Simulation summary

r2SCAN meta-GGA run on Ti2Pd3 in Cmcm, no. 63, (110) facet, Pd termination above Ti and Pd finished: shift of the outer Pd atoms toward the vacuum, relative to the slab midplane = -0.11 Å
r2SCAN with HSE06 band edges run on zinc-blende BeSe in F-43m, Al on Be's site, in the growth that favours it most (remark: further charges may be stable) finished: defect formation energy at mid-gap = 0.34 eV
r2SCAN meta-GGA run on NaBC4O8 in Cmcm, no. 63, (001) facet, O termination above O and C finished: height of occupied surface states above the valence-band maximum (VBM) = 0.24 eV, half the trace of the surface stress tensor (tensile positive) = 0.2 N/m
HSE06 hybrid DFT run on S2I2O11 in P21/c, no. 14, fluorine atom occupying an oxygen lattice site, at (0.08, 0.67, 0.68) on a 4e lattice site finished: E(+/−) - E_VBM = 2.74 eV, E_CBM - E(+/−) = 1.59 eV
r2SCAN+rVV10 with HSE06 band edges run on Mg4Te3S in Pmn21, no. 31, magnesium self-interstitial (remark: further charges may be stable) finished: PL FWHM (300 K, hole capture, initial charge +1) = 0.44 eV
HSE06 hybrid DFT run on AgAl3As2Se2 in P-4m2, no. 115, magnesium atom occupying an aluminum lattice site, 2f position, fractional coordinates 0.5, 0.5, 0.26 finished: E(0/−) - E_VBM = 0.14 eV, E_CBM - E(0/−) = 1.92 eV
r2SCAN with HSE06 band edges run on Ba2SrWO6 in C2/m, no. 12, manganese atom occupying a tungsten lattice site finished: ZPL (e⁻ capture at q = -1) = 2.75 eV, lattice relaxation energy for electron capture by the -1 charge state = 0.60 eV, mean energy of the phonons coupled to electron capture by a center of charge -1 = 71 meV, Huang–Rhys factor (lower bound) for electron capture in the -1 charge state = 8.5, classical barrier for nonradiative electron capture in the -1 charge state = 1.92 eV, emission peak energy for radiative electron capture in charge state -1 = 2.15 eV
r2SCAN+rVV10 run on Ba5Sb5As2 in C2/m, neutral As vacancy, As-rich finished: unrelaxed E_form = 0.55 eV
r2SCAN meta-GGA run on YRu2Ge2 in I4/mmm, no. 139, (101) facet, Ge termination above Ru finished: half the trace of the surface stress tensor (tensile positive) = 1.9 N/m
r2SCAN with HSE06 band edges run on Sc6TeO12 in R-3, Sb on Te's site, in the growth that favours it most (remark: further charges may be stable) finished: defect formation energy at mid-gap = -0.27 eV
r2SCAN meta-GGA run on LiNbO2 in P63/mmc finished: E_form = -2.6 eV per atom
r2SCAN meta-GGA run on alpha-Al2O3 in R-3c, no. 167, complex formed by a titanium atom occupying an aluminum lattice site and a silicon atom occupying an aluminum lattice site finished: minimum computed energy of the pair at 3.85 Å relative to the pair at its shortest separation (total charge +2) = 0.01 eV